Computed values

r2SCAN + SOC gives electrons in NbRbB2O6 (space group Pmn21, no. 31) a Seebeck coefficient at 900 K and a carrier concentration of 1e+18 cm⁻³ of -714 uV/K, a Seebeck coefficient at 900 K and a carrier concentration of 1e+19 cm⁻³ of -515 uV/K, a Seebeck coefficient at 900 K and a carrier concentration of 1e+20 cm⁻³ of -320 uV/K and a Seebeck coefficient at 900 K and a carrier concentration of 1e+21 cm⁻³ of -139 uV/K.
r2SCAN + SOC predicts that holes in Zn2MgBaF8 (space group P-1, no. 2) has a Seebeck coefficient at 900 K and a carrier concentration of 1e+18 cm⁻³ of 855 uV/K, a Seebeck coefficient at 900 K and a carrier concentration of 1e+19 cm⁻³ of 656 uV/K, a Seebeck coefficient at 900 K and a carrier concentration of 1e+20 cm⁻³ of 458 uV/K and a Seebeck coefficient at 900 K and a carrier concentration of 1e+21 cm⁻³ of 259 uV/K.
r2SCAN + SOC gives holes in Ca3P4 (space group Fdd2, no. 43) (remark: The undoped crystal's own electrons and holes change the coefficient by 10 μV/K or more up to 10¹⁹ per cm³ at 900 K, and the second set's often at heavier doping and lower temperature too. Those values hang on the gap, and on giving electrons and holes the same relaxation time. r2SCAN usually makes a gap too narrow. HSE06 gives these bands a gap of 1.47 eV) a Seebeck coefficient at 900 K and a carrier concentration of 1e+18 cm⁻³ of 182 uV/K, a Seebeck coefficient at 900 K and a carrier concentration of 1e+19 cm⁻³ of 559 uV/K, a Seebeck coefficient at 900 K and a carrier concentration of 1e+20 cm⁻³ of 375 uV/K and a Seebeck coefficient at 900 K and a carrier concentration of 1e+21 cm⁻³ of 180 uV/K.
HSE06 + SOC gives electrons in cadmium selenate (space group Pmn21, no. 31) a Seebeck coefficient at 900 K and a carrier concentration of 1e+18 cm⁻³ of -505 uV/K, a Seebeck coefficient at 900 K and a carrier concentration of 1e+19 cm⁻³ of -309 uV/K and a Seebeck coefficient at 900 K and a carrier concentration of 1e+20 cm⁻³ of -132 uV/K.
r2SCAN + SOC gives electrons in ZnCu2SiTeS3 (space group Cm, no. 8) a Seebeck coefficient at 900 K and a carrier concentration of 1e+18 cm⁻³ of -547 uV/K, a Seebeck coefficient at 900 K and a carrier concentration of 1e+19 cm⁻³ of -357 uV/K, a Seebeck coefficient at 900 K and a carrier concentration of 1e+20 cm⁻³ of -193 uV/K and a Seebeck coefficient at 900 K and a carrier concentration of 1e+21 cm⁻³ of -95 uV/K.
r2SCAN + SOC gives electrons in AuK3Ge4 (space group Pmmn, no. 59) (remark: The undoped crystal's own electrons and holes change the coefficient by 10 μV/K or more up to 10¹⁹ per cm³ at 900 K, and the second set's often at heavier doping and lower temperature too. Those values hang on the gap, and on giving electrons and holes the same relaxation time. r2SCAN usually makes a gap too narrow. HSE06 gives these bands a gap of 1.13 eV) a Seebeck coefficient at 900 K and a carrier concentration of 1e+18 cm⁻³ of -225 uV/K, a Seebeck coefficient at 900 K and a carrier concentration of 1e+19 cm⁻³ of -456 uV/K, a Seebeck coefficient at 900 K and a carrier concentration of 1e+20 cm⁻³ of -274 uV/K and a Seebeck coefficient at 900 K and a carrier concentration of 1e+21 cm⁻³ of -98 uV/K.
HSE06 + SOC gives electrons in Ca2SrN2 (space group P-3m1, no. 164) a Seebeck coefficient at 900 K and a carrier concentration of 1e+18 cm⁻³ of -536 uV/K, a Seebeck coefficient at 900 K and a carrier concentration of 1e+19 cm⁻³ of -345 uV/K, a Seebeck coefficient at 900 K and a carrier concentration of 1e+20 cm⁻³ of -205 uV/K and a Seebeck coefficient at 900 K and a carrier concentration of 1e+21 cm⁻³ of -138 uV/K.
HSE06 + SOC predicts that electrons in InZnBiS4 (space group Imma, no. 74) has a Seebeck coefficient at 900 K and a carrier concentration of 1e+18 cm⁻³ of -474 uV/K, a Seebeck coefficient at 900 K and a carrier concentration of 1e+19 cm⁻³ of -283 uV/K and a Seebeck coefficient at 900 K and a carrier concentration of 1e+20 cm⁻³ of -131 uV/K.